At the PET-OMat-S (machine-learned potential) level, the neutral Ca$_{\mathrm{Zn}}$ defect in Ca$_3$Cu$_2$P$_4$Zn$_2$ [P-3m1, trigonal] (44 atoms per supercell, pure elements as reference) shows an E$_f$ of -0.18 eV.